When tetragonal zircon BiVO<sub>4</sub> is calculated with r²SCAN, the density is 6.26 g/cm³, the energy above competing phases is -65 meV/atom and the cohesive energy is 5.15 eV/atom. In the lab, it shows a density of 6.25 g/cm³ (dreyerite, X-ray).
We ran r²SCAN on trigonal Cs<sub>2</sub>PbF<sub>6</sub> (cesium lead fluoride) (space group P-3m1, #164) and found that its density is 5.45 g/cm³, its energy above competing phases is -65 meV/atom and its cohesive energy is 3.71 eV/atom.
We ran r2SCAN+rVV10 on orthorhombic Sr(OH)<sub>2</sub>·H<sub>2</sub>O (space group Pmc2<sub>1</sub>, #26) and found that its density is 3.16 g/cm³ and its cohesive energy is 4.16 eV/atom.
When monoclinic LaOs<sub>2</sub>O<sub>6</sub> (lanthanum osmium oxide) (space group P2<sub>1</sub>/m, #11) is calculated with r²SCAN, the density is 9.07 g/cm³, the energy above competing phases is 27 meV/atom, the cohesive energy is 6.01 eV/atom and the states at Fermi level is 0.31 per eV per atom.
When ThCr2Si2-type PrCo2Si2 (space group I4/mmm) is calculated with GGA-PBE, the density is 6.64 g/cm³, the energy above competing phases is -70 meV/atom and the states at Fermi level is 0.61 per eV per atom.
When Na2ZnGeO4 (space group Pc) is calculated with r²SCAN, the density is 3.89 g/cm³, the energy above competing phases is -20 meV/atom and the cohesive energy is 4.25 eV/atom.
We ran GGA-PBE on Tl2CdSnTe4 (space group I-42m) and found that its density is 6.91 g/cm³, its energy above competing phases is 2 meV/atom and its cohesive energy is 2.51 eV/atom.
We ran GGA-PBE on cubic Mo-Ir-Al compound MoIr<sub>3</sub>Al<sub>4</sub> (space group Im-3m, #229) and found that its density is 11.51 g/cm³, its energy above competing phases is 124 meV/atom, its cohesive energy is 5.91 eV/atom and its states at Fermi level is 0.73 per eV per atom.
When orthorhombic K<sub>2</sub>BeF<sub>4</sub> (potassium beryllium fluoride) (space group Fddd, #70) is calculated with r²SCAN, the density is 2.42 g/cm³ and the cohesive energy is 4.56 eV/atom.
When KTaWO6 (space group R3) (no spin) is calculated with r²SCAN, the density is 5.49 g/cm³ and the cohesive energy is 6.37 eV/atom.
When VRhAs (space group P4/nmm) is calculated with r²SCAN, the density is 8.55 g/cm³, the energy above competing phases is 117 meV/atom, the cohesive energy is 4.83 eV/atom and the states at Fermi level is 0.43 per eV per atom.
When rhombohedral BaZr(BO<sub>3</sub>)<sub>2</sub> (space group R-3, #148) is calculated with GGA-PBE, the density is 4.26 g/cm³, the energy above competing phases is -23 meV/atom and the cohesive energy is 6.87 eV/atom.